{"formula": "NiSi(010) (clean surface, Pnma indexing, b = shortest axis)", "case": "Ti atom (in I2Ti; bonded to 2 I, and to 3 Si and 3 Ni of the surface) of reacted TiI4 (split into I2Ti (on Ni and Si), I (on Si) and I (on Ni)), surface coverage 0.89 nm⁻²", "xc": "r2SCAN+rVV10", "remark": "the thin slab distorts; the surface is metastable, as it has a lower form; other products may be lower", "smallest bonded Ti–I distance [Å]": 2.68, "longest Ti–I bond length [Å]": 2.78, "shortest adsorbate–surface Ti–Si distance [Å]": 2.41, "d_max(Ti–Si_surf) [Å]": 2.82, "shortest adsorbate–surface Ti–Ni distance [Å]": 2.77, "d_max(Ti–Ni_surf) [Å]": 2.98}